Simulation summary

Formula & Space group & Functional & Remark & Energy of mixing from YNbO4 and AlNbO4 in the C2/c structure [meV/atom] \\
\hline
YAlNb2O8 & C2 & MS2 & doubtful: it includes the strain energy of another functional's geometry & 81.75 \\